Crystal	Case	Functional	Remark	d_min(Cl_ads–Ir_surf) [Å]	d_max(Cl–Ir_surf) [Å]	Vertical distance above the highest heavy atom of the adsorbate-free surface [Å]
bare Ir(111) surface	Cl atom (bonded to 3 Ir of the surface) of the adsorbed product of the step AlCl3 → AlCl2* + Cl*, coverage = 0.98/nm2	r2SCAN+rVV10	the product may have lower forms	2.44	2.51	1.9